First-principles data

## bare Ru(0001), tricarbonyl(trimethylenemethane)ruthenium adsorbed on a full inhibitor layer of diethyl disulfide (bound by Et2S2 → 2 C2H5S*; 2.5 per nm²), 1.57 nm² cell
r²SCAN+rVV10 results
remark: not checked against measurements
adsorption energy of the intact molecule, negative when bound: -0.42 eV